First-principles data

Formula  Symmetry  System  Method  Remark  Lowest stable charge [e]
3C-SiC  -  Na on the Si site  hybrid DFT (HSE06)  a further charge may be stable; a charge may not be stable  -2
ZrO2  Pca21  Pt on Zr's site  hybrid DFT (HSE06)  a further charge may be stable  -4